When GaAl2PAs2 (space group Immm) is calculated with HSE06, the lowest ω_opt(Γ) (< 0 if imaginary) is 67.72 cm-1.
When Cd5OSe4 (space group I-4m2, No. 119) is calculated with r2SCAN, the lowest ω_opt(Γ) (< 0 if imaginary) is 30.52 cm-1.